{"compound": "germanium(IV) nitride (Ge3N4)", "space_group": "No. 141", "system": "point defect Bi_{Ge} (4-fold site), 1 in 12", "method": "r²SCAN", "lattice constant a [Å]": 5.914, "lattice constant c [Å]": 8.393, "mean distance from the doped site to its 4 nearest neighbours [Å]": 2.149, "change in volume per atom [%]": 5.578}
{"compound": "CrPt5", "space_group": "P-62m", "method": "r²SCAN", "energy of formation [eV per atom]": -0.14}
{"compound": "Mg3Zr intermetallic", "space_group": "No. 194", "system": "point defect V_{Mg}^{0}, 24-atom cell", "method": "GGA-PBEsol", "density of states within about 0.4 eV of the Fermi level [states/eV per atom]": 0.752}
{"compound": "potassium zinc phosphide (KZnP)", "space_group": "No. 187", "system": "(11-20) face, 10.1 Å film", "method": "PET-OMat-S (machine-learned potential)", "surface energy [J/m²]": 0.46}
{"compound": "Pd4Au5", "space_group": "I4/mmm", "method": "HSE", "remark": "doubtful: it includes the strain energy of another functional's geometry", "energy of formation [eV per atom]": -0.13}
{"compound": "ScCo", "space_group": "Pm-3m", "system": "W substituting for Sc, 1 in 16", "method": "SCAN+rVV10", "remark": "doubtful: it includes the strain energy of another functional's geometry", "substitution energy [eV]": 0.52}
{"compound": "NaAsS2(001) surface", "space_group": "No. 15", "system": "8.2 Å film", "method": "rev-vdW-DF2", "electron affinity [eV]": 4.03}
{"compound": "Hg2Zn3Se2STe2", "space_group": "Cm", "method": "Stillinger-Weber (force field)", "volume [Å³ per atom]": 26.3}